Simulation summary

- Ba2IrRhBi2F2 (P-4m2): vdW-DF3-opt2 density of states within about 0.2 eV of the Fermi level 0.580 states/eV per atom
- carbon diselenide (CSe<sub>2</sub>) (Cmce): HISS calculated smallest direct gap 3.500 eV, hole mass (harmonic mean over directions) 0.998 m_e
- ilmenite-type ZnSnO3 (R-3), +0.5% uniaxial strain along [0001]: DFT (PBEsol) hole mass (harmonic mean over directions) 2.485 m_e, energy relative to the unstrained cell 0.103 meV/atom, uniaxial stress, positive in tension 0.836 GPa
- Mn2CoN (P-6m2), on the lattice of Mn2IrN: DFT (r2SCAN) mean distance to the nearest neighbour 2.138 Å, mean distance from the Co site to its 12 nearest neighbours 2.581 Å
- Ta<sub>4</sub>InSnC<sub>2</sub> (P-6m2): HSEsol density of states within about 0.2 eV of the Fermi level 0.341 states/eV per atom, shear modulus (Hill average) 108.3 GPa, Young's modulus (Hill average) 275.7 GPa, elastic constant C11 332.2 GPa, elastic constant C12 107.0 GPa, elastic constant C13 154.5 GPa
- Ba<sub>3</sub>In<sub>2</sub>O<sub>6</sub> (I4/mmm), biaxial ε<sub>∥</sub> = -1.6%, (001) plane: DFT (r2SCAN) (remark: doubtful) reflectance at 589 nm 15.18 %
- ordered GaSe<sub>0.5</sub>S<sub>0.5</sub> (R3m), biaxial ε<sub>∥</sub> = -1%, (0001) plane: r2SCAN+D3(BJ) lowest optical phonon at the zone centre (negative if imaginary) 63.92 cm⁻¹
- Ni<sub>4</sub>In<sub>2</sub>SnSb (Pm), in the unit cell of Cu<sub>4</sub>In<sub>2</sub>SnSb: HSEsol density of states within about 0.2 eV of the Fermi level 0.389 states/eV per atom
- BaVO<sub>3</sub> (P-3m1): DFT (PBEsol) volume 12.3 Å³ per atom
- MgHf<sub>3</sub>N (Pm-3m): DFT (PBEsol) Poisson's ratio (Hill average) 0.290, longitudinal speed of sound in a polycrystal 4.716 km/s, transverse speed of sound in a polycrystal 2.563 km/s, elastic Debye temperature 329.4 K
- Ru2CuNiAl4 (P4mm): DFT (r2SCAN) bulk modulus 180 GPa
- Ba2CdAs2 (Ibam): hybrid DFT (HSE06) lattice constant a 7.210 Å, lattice constant b 13.51 Å, lattice constant c 6.729 Å, density 5.441 g/cm³, mean distance to the nearest neighbour 2.999 Å, shortest distance from Cd to its first shell of neighbours 2.763 Å